Tl3ZrBr6 (P21/c) was studied in r²SCAN+rVV10, where its heat of formation equals -1.17 eV atom⁻¹.

C9H7NO4Zn (C2/c) was studied in r²SCAN+rVV10, where its heat of formation equals -0.47 eV atom⁻¹.

intermetallic MoIrZn (P4mm) was studied in DFT-r2SCAN, where its heat of formation equals -0.22 eV atom⁻¹.

intermetallic Zn7Al3 (C2/m) was studied in DFT-r2SCAN, where its heat of formation equals 0.04 eV atom⁻¹.

LiCrV(PO4)2(OH)2 (P1) was studied in r²SCAN+U, where its heat of formation equals -2.29 eV atom⁻¹.

Within r²SCAN+rVV10, PbMg2Cl6 (P-31m) is found to have a heat of formation of -1.95 eV atom⁻¹.

ordered Sr1.5Ca1.5Au2 (Amm2) was studied in DFT-r2SCAN, where its heat of formation equals -0.70 eV atom⁻¹.

intermetallic LaIrAl (Pnma) was studied in DFT-r2SCAN, where its heat of formation equals -0.89 eV atom⁻¹.

the rubidium copper zirconium telluride Rb2Cu2ZrTe4 (C222) was studied in r²SCAN+rVV10, where its heat of formation equals -0.88 eV atom⁻¹.

intermetallic MgPdAuZn (F-43m) was studied in DFT-r2SCAN, where its heat of formation equals -0.54 eV atom⁻¹.

Within DFT-r2SCAN, intermetallic Y4Ag3In2 (C2/m) is found to have a heat of formation of -0.40 eV atom⁻¹.

Within DFT-r2SCAN, intermetallic Hf2Zr8Ti (C2/m) is found to have a heat of formation of 0.08 eV atom⁻¹.

Cu2RhSeS2 (C2/m) was studied in DFT-r2SCAN, where its heat of formation equals -0.31 eV atom⁻¹.

Within r²SCAN+U, MnP2O7 (P21) is found to have a heat of formation of -2.24 eV atom⁻¹.

Within DFT-r2SCAN, intermetallic MnPd3Pt4 (C2/m) is found to have a heat of formation of -0.25 eV atom⁻¹.

Within DFT-r2SCAN, the calcium cobalt iridium germanide Ca2CoIr3Ge4 (P-4m2) is found to have a heat of formation of -0.58 eV atom⁻¹.

Within r²SCAN+rVV10, (H3O)TcO4 (P1) is found to have a heat of formation of -1.25 eV atom⁻¹.

KH2PO4 (P2_1) was studied in DFT-r2SCAN, where its heat of formation equals -1.96 eV atom⁻¹. Experiment gives KH2PO4 (I-42d) a formation enthalpy of -375 kcal/mol.

Within r²SCAN+rVV10, the cesium silver zirconium chloride CsAg2ZrCl8 (P-1) is found to have a heat of formation of -1.53 eV atom⁻¹.

Lu2PbAt2 (P-3m1) was studied in r²SCAN+rVV10, where its heat of formation equals -0.94 eV atom⁻¹.

Ba2NiPtN (P4/mmm) was studied in DFT-r2SCAN, where its heat of formation equals -0.64 eV atom⁻¹.

TiNiGa (P-6m2) was studied in DFT-r2SCAN, where its heat of formation equals -0.51 eV atom⁻¹.

Within r²SCAN+rVV10, C11H16Cl2N2O2Zn (P-1) is found to have a heat of formation of -0.33 eV atom⁻¹.

intermetallic UFeGa5 (P4/mmm) was studied in DFT-r2SCAN, where its heat of formation equals -0.31 eV atom⁻¹.